A neutral O atom on N's site in GaN (10-10) (clean surface, in-plane strain −3.0%) (lateral cell area of 1.24 nm²) was studied in RPBE//r²SCAN+rVV10 (remark: r2SCAN+rVV10 missed its lab check; the dopant has lost some of that site's bonds; the reference has a trapped carrier, so it depends on that one's depth), where its subsurface segregation energy from layer 6 to layer 3, negative if favored equals -0.64 eV.